hexagonal ruthenium (P6₃/mmc, no. 194), dissolved Al; RPBE on r2SCAN geometries (remark: the same calculation in r2SCAN missed its lab check on differences between solutes); equilibrium activation enthalpy of vacancy-assisted diffusion, with its most stable site as the zero of energy 4.37 eV
cubic rhodium (Fm3̄m, no. 225), dissolved Ni; optB86b-vdW on r2SCAN geometries (remark: the same calculation in r2SCAN missed its lab check on differences between solutes); equilibrium activation enthalpy of vacancy-assisted diffusion, with its most stable site as the zero of energy 3.63 eV
Cu (Fm-3m), dissolved Ru; RPBE on r2SCAN geometries (remark: the same calculation in r2SCAN missed its lab check on differences between solutes); equilibrium activation enthalpy of vacancy-assisted diffusion, with its most stable site as the zero of energy 2.12 eV
hexagonal osmium (P6₃/mmc, no. 194), dissolved Ru; PBEsol on r2SCAN geometries (remark: the same calculation in r2SCAN missed its lab check on differences between solutes); equilibrium activation enthalpy of vacancy-assisted diffusion, with its most stable site as the zero of energy 6.71 eV
W (Pm-3n), dissolved Al; r2SCAN (remark: this method missed its lab check on differences between solutes); equilibrium activation enthalpy of vacancy-assisted diffusion, with its most stable site as the zero of energy 6.57 eV
hexagonal titanium (P6₃/mmc, no. 194), dissolved W; RPBE on r2SCAN geometries (remark: the same calculation in r2SCAN missed its lab check on differences between solutes; this route is in doubt); equilibrium activation enthalpy of vacancy-assisted diffusion, with its most stable site as the zero of energy 2.58 eV
Mo (Im-3m), dissolved Fe; r2SCAN (remark: this method missed its lab check on differences between solutes); equilibrium activation enthalpy of vacancy-assisted diffusion, with its most stable site as the zero of energy 4.35 eV
hexagonal hafnium (P6₃/mmc, no. 194), dissolved Co; RPBE on r2SCAN geometries (remark: the same calculation in r2SCAN missed its lab check on differences between solutes; this route is in doubt); equilibrium activation enthalpy of vacancy-assisted diffusion, with its most stable site as the zero of energy 2.85 eV
cubic iridium (Fm3̄m, no. 225), dissolved W; PBEsol on r2SCAN geometries (remark: the same calculation in r2SCAN missed its lab check on differences between solutes); equilibrium activation enthalpy of vacancy-assisted diffusion, with its most stable site as the zero of energy 5.11 eV